Simulation summary

crystal  symmetry  method  calculated band gap Eg [eV]
LaRh2Bi  R-3m  DFT (r2SCAN)  0.00